First-principles data

Q: What does HSE06 ΔSCF on r2SCAN geometries give for a Ga atom (with a share of the trapped electrons; neighbours O at 1.85, 1.85 and 1.94 Å; nearest metal Ga at 2.46 Å; 1.43 Å from the defect) at an O vacancy with one H 2.2 Å away (charge -1; as H on metal; the missing O was bonded to 2 Ga and 2 Zn; the metals nearest to the vacant site are Ga at 1.4 Å, Ga at 1.6 Å, Zn at 2.1 Å, Zn at 2.6 Å and Zn at 2.7 Å) in amorphous Ga-Zn mixed oxide with a molar Ga-to-Zn ratio of 1:1 (remark: not checked against measurements; a learned potential made the glass; metals trap two of the electrons; without the cell's charged background, about 0.2 eV higher per unit of positive charge)?
A: The XPS chemical shift ΔEb of the Ga 2p level relative to its mean in the defect-free film is -0.49 eV.

Task: estimate the HSE06 ΔSCF on r2SCAN geometries result for a Ga atom (with a share of the trapped electrons; neighbours O at 1.83, 1.88 and 1.93 Å; nearest metal Ga at 2.45 Å; 1.48 Å from the defect) at an O vacancy with one H 2.1 Å away (charge -1; as H on metal; the missing O was bonded to 3 Ga; the metals nearest to the vacant site are Ga at 1.5 Å, Ga at 1.6 Å, Ga at 2.1 Å, Ga at 3.2 Å and Zn at 3.3 Å) in amorphous Ga-Zn mixed oxide with a molar Ga-to-Zn ratio of 5:1 (remark: not checked against measurements; a learned potential made the glass; metals trap two of the electrons; without the cell's charged background, about 0.2 eV higher per unit of positive charge).
Answer: XPS chemical shift ΔEb of the Ga 2p level relative to its mean in the defect-free film -0.54 eV